First-principles data

Calculations on a free-standing Hf₀.₅Zr₀.₅O₂ slab (parent phase: monoclinic P21/c, orientation: (-111), cation layers: 6) (Hf and Zr in alternate planes, bare, doped with 1 Y for Hf and 1 interstitial H per 44 Å² cell, dopants in the second cation layer) with r2SCAN+rVV10 (remark: not checked against measurements) yield a solution energy (taking up bixbyite Y2O3 and H2O and giving off monoclinic HfO2) of 0.023 eV per Y and a change on doping in the vacuum-level step (face near the dopants minus far face) of 0.08 eV.